r²SCAN+rVV10 predicts that the 10-cation-layer free-standing (0001) slab of hexagonal wurtzite AlN (P63mc) ((2×2) surface cell, OH⁻ on the positive face and H⁺ on the negative face, 3 of each added per 33 Å²) (remark: not checked against measurements; sensitive to the arrangement of H; the k-mesh can miss a band edge) has a bulk-referenced electron affinity (positive polarization face) of 1.52 eV and an EA (bulk band edge, negative polar face) of -1.22 eV.
r²SCAN+rVV10 predicts that the etch step (*Si)(*SiH)2SiF + HCl(g) → (*Si)(*SiH)SiClF + *SiH2 (HCl breaking the Si-Si chain bond) on Si(110), with one H on each top Si atom (1.25 nm² cell) (remark: its k-points omit Γ, so the gap may be too wide) has an energy of the highest occupied state of the initial slab, referenced to vacuum of -5.45 eV and a vacuum-aligned LUMO level of the starting slab of -3.37 eV.
r²SCAN-D4//ωB97X-D3(BJ) gives gaseous PtS⁺ (quartet, cation of: platinum monosulfide) (remark: the doublet is spin-contaminated, so the true gap may differ much) a doublet–quartet electronic energy gap (E_D − E_Q) of 0.07 eV.
r²SCAN+rVV10 predicts that wurtzite AlN with Be on 4.17% of the cation sites and Sn on 4.17% of the cation sites (stress-free, one quasi-random Al44Be2Sn2N48 cell) has an effective CN of N of 4.0 and a mean interatomic distance from N to its bonded neighbors of 1.892 Å.
rev-vdW-DF2 predicts that PF3 adsorbed on CO-precovered Ir(111) with 5.6 CO per nm² (supercell area of 1.61 nm²) has a net Bader charge of the adsorbate of 0.15 e, a Δφ on adsorption of -0.04 eV and a maximum harmonic vibrational wavenumber of the adsorbate of 845 cm^-1.
PBEsol predicts that the solute Cd on the (111) surface of Ni [Fm-3m] (unreconstructed, with the A step (close-packed, with a square microfacet), on the vicinal (557) surface with terraces 12.0 Å wide, one Cd per 7.3 Å of step, with Cd as an adatom on the terrace, in an fcc hollow) has a height h above the ideal (unrelaxed) terrace of 2.12 Å and a d_min(Cd-Ni) of 2.58 Å.
r2SCAN gives an O atom (bonded to 1 In and 2 Ga; 2.62 Å from the defect) at interstitial H (charge -1; as H on metal; nearest metals In at 1.8 Å, In at 2.0 Å, Ga at 3.3 Å, Ga at 3.4 Å and Ga at 3.5 Å) in amorphous In-Ga oxide (In:Ga = 3:1) (remark: such values missed their lab check; a learned potential made the glass; usually not the lowest form at this charge; includes a lasting rearrangement of the glass) a ¹⁷O NMR quadrupolar coupling parameter C_Q of 4.48 MHz and an electric field gradient asymmetry parameter of 0.21.
PBE0-D3(BJ)//ωB97X-D3(BJ) gives the gas-phase dissociation HfCl3(OSiH3) → HfCl3 + SiH3O (remark: not checked against measurements) a bond dissociation energy (BDE) at 0 K of 5.93 eV.
r²SCAN+rVV10//rev-vdW-DF2 predicts that the reaction H2* → 2 H* on Ru(0001) precovered with 2.5 chd per nm² (1.59 nm² cell, chd: 1,3-cyclohexadiene) (remark: not checked against measurements; an adsorbed state may be short-lived) has a reaction energy for separately adsorbed reactants and products of -0.77 eV.
B2GP-PLYP-D3(BJ)//ωB97X-D3(BJ) gives the reaction SnH2(AsH3)(g) + e⁻ → SnH2(g) + AsH3⁺(g) + 2e⁻ (remark: not checked against measurements) a thermochemical onset at 0 K of 10.23 eV.
transition-state theory on r²SCAN+rVV10 predicts that the reaction Hf(NMe2)4 → Hf(NMe2)3* + NMe2* (Hf(NMe2)4 = tetrakis(dimethylamido)hafnium) at a full inhibitor layer of pyridine (bound by pyridine → C5H4N* + ½ H2; 4.7 per nm²) on pristine Cu(111) (surface cell area 1.48 nm², p = 10 Pa) (remark: not checked against measurements; from a constrained structure, not a true saddle; the final products' energy is unknown; the inhibitors move aside, over an unknown barrier; with estimated vibrations) has a log10(r_net / s⁻¹) per site at 150 °C, competing reactions neglected of -49.7, a log10(r_net / s⁻¹) per site at 250 °C, competing reactions neglected of -41.2 and a log10(r_net / s⁻¹) per site at 350 °C, competing reactions neglected of -35.4.
r²SCAN-D4/SMD//B3LYP-D4 with no outer waters gives the aqueous equilibrium [Sc(H2O)7]³⁺ + HO2⁻ ⇌ [Sc(HO2)(H2O)5]²⁺ + 2 H2O (ligand, in any protonation state: peroxide) (remark: the same calculation in ωB97M-V/SMD missed its lab check; the method's mean absolute error on like measurements is 8.8 log units) a log stability constant (log₁₀ K) at 25 °C of 25.4.